Simulation summary

[GFN1-xTB (tight binding)] CSi11 [C2]: directionally averaged hole effective mass (harmonic mean) = 0.377 m₀
[PBE+D3(BJ)] Ga8S2Se3Te3 [Pm, no. 6]: directionally averaged hole effective mass (harmonic mean) = 0.211 m₀
[PBE+D3(BJ)] AgLi7O4 [P-43m, no. 215], on the lattice of NaLi7O4: directionally averaged hole effective mass (harmonic mean) = 1.803 m₀
[LAK] Li2SnWO6 [P4/m], at 10 GPa (remark: doubtful): directionally averaged hole effective mass (harmonic mean) = 2.551 m₀
[mBJ] Pb2Se3TeZn2 [Fmm2, no. 42]: directionally averaged hole effective mass (harmonic mean) = 0.874 m₀
[r2SCAN] Li2W2O7 [P-1], -2% biaxial strain in the (001) plane (remark: doubtful): directionally averaged hole effective mass (harmonic mean) = 3.648 m₀
[LDA] Br2F2Sn [Cmmm, no. 65], +1.2% biaxial strain in the (010) plane (remark: doubtful): directionally averaged hole effective mass (harmonic mean) = 1.754 m₀
[PBEsol] KLaO6Zr2 [P4/mmm, no. 123], at 2.5 GPa (remark: doubtful): directionally averaged hole effective mass (harmonic mean) = 1.610 m₀